DFT results

When MgPt2 in No. 189 is calculated with rev-vdW-DF2, the theoretical bandgap is 0.0 eV.
We ran PBEsol on Al4PAs2Sb in No. 25 (remark: without LO-TO splitting) and found that its highest-frequency Γ mode without LO–TO splitting is 412 cm-1.
When GaAlNAs in No. 17 is calculated with r²SCAN, the theoretical bandgap is 0.0 eV.
When Na2GeSeTe in P21/m is calculated with r²SCAN, the electron band mass is 0.28 m_e.
We ran LDA (VWN) on Sb2O2Te in No. 139 and found that its average DOS within approximately ±0.2 eV of the Fermi level is 0.096 states/eV per atom.
We ran HSE06 on Ca2Mg2Au4AlGa in C222 (-4.5% biaxial strain in the (010) plane) (remark: doubtful) and found that its average DOS within approximately ±0.2 eV of the Fermi level is 0.368 states/eV per atom.
When wurtzite cadmium selenide in No. 186 (+3.38% shear strain between [1-100] and [0001]) is calculated with r²SCAN, the average nearest-neighbor distance ⟨dNN⟩ is 2.653 Å, the d_min(Se–first shell) is 2.653 Å and the longest center-to-vertex distance in the Se coordination polyhedron is 2.661 Å.
We ran rev-vdW-DF2 on CaCdPH in No. 166 and found that its theoretical bandgap is 0.9 eV.
We ran LAK on Mn2N (dimanganese nitride) in No. 194 and found that its formation energy from the elements is 0.4 eV/atom.
We ran HSE06 on Co4Mn3Fe in No. 229 and found that its net magnetization is 2.7 Bohr magnetons per atom.
We ran TASK on CdZn5S4Te2 in No. 156 and found that its electron band mass is 0.23 m_e.
When Co2SnGe2 in No. 164 (on the lattice of Co2GaGe2) is calculated with HSEsol, the average DOS within approximately ±0.2 eV of the Fermi level is 0.248 states/eV per atom.
When Hf2TaW2N5 in P3m1 is calculated with OFR2, the volume is 11 Å³ per atom.
When ZrO2 (zirconium dioxide) in No. 137 is calculated with AM05, the mean electronic dielectric constant ε∞ is 5.538, the static refractive index n(0) averaged over directions is 2.353 and the optical birefringence (extraordinary minus ordinary) is -0.147. As measured, ZrO2 (P42/nmc) has an electronic permittivity of 4.9 (tetragonal, orientation average). As measured, ZrO2 (baddeleyite, P21/c) has a size of the birefringence of 0.07 (greatest minus least index). As measured, ZrO2 (tetragonal, P42/nmc) has a refractive index of 2.05 (film, visible region, approximate).
When KScTe2 in R-3m is calculated with SevenNet-0+D3(BJ) (machine-learned potential), the formation energy from the elements is -1.3 eV/atom.
When In5Ga2P7 in R3m is calculated with r²SCAN+D4, the reciprocal of the direction-averaged inverse hole effective mass is 0.213 m_e.